First-principles data

formula; space group; case; functional; lowest direct QP gap from one-shot GW on HSE06 with spin-orbit interaction included [eV]; minimum direct gap minus fundamental gap (G0W0 on HSE06, with spin-orbit coupling) [eV]
Cd2ZnTeO6; P21/c; start: HSE06; G₀W₀@HSE06 (with r2SCAN's spin-orbit coupling added); 3.57; 0.00